Simulation summary

We ran r2SCAN+SOC on the (001) face of LaZnAl [C2/m] (10.9 Å thick film) and found that its calculated band gap E_g is 0.00 eV.

When the (010) face of Ga₂S₂Te [Cc] (13.9 Å thick film) is calculated with HSEsol, the calculated smallest valence-to-conduction band gap at the same k-point is 1.755 eV.

When the (001) face of PdAsS [P2₁3] (5.9 Å thick film) is calculated with DFT-HSE06, the calculated band gap E_g is 0.00 eV.

When S_As in Al₂PAs [P6̄m2] (on 1 of 9 sublattice sites) is calculated with r2SCAN+SOC (remark: doubtful), the average DOS within approximately ±0.4 eV of the Fermi level is 0.088 states/eV per atom.